[r2SCAN] LaYPdAu in Amm2: second-order elastic constant C11 = 109 GPa, second-order elastic constant C12 = 62.1 GPa, second-order elastic constant C13 = 70.4 GPa, second-order elastic constant C22 = 94.5 GPa, second-order elastic constant C23 = 63.8 GPa, second-order elastic constant C33 = 123 GPa
[r2SCAN] Cu2Pt2Ni3 in No. 12: second-order elastic constant C46 = 0.7 GPa
[r²SCAN+rVV10] C22H27CoO6Ti in No. 1: second-order elastic constant C44 = 7.6 GPa, second-order elastic constant C55 = 4.4 GPa, second-order elastic constant C66 = 2.5 GPa, second-order elastic constant C14 = -1.2 GPa, second-order elastic constant C15 = -0.7 GPa, second-order elastic constant C16 = -0.9 GPa
[r²SCAN+rVV10] CrSbS4 in No. 12: second-order elastic constant C11 = 32.5 GPa, second-order elastic constant C12 = 10.3 GPa, second-order elastic constant C13 = 16.0 GPa, second-order elastic constant C22 = 148 GPa, second-order elastic constant C23 = 33.3 GPa, second-order elastic constant C33 = 153 GPa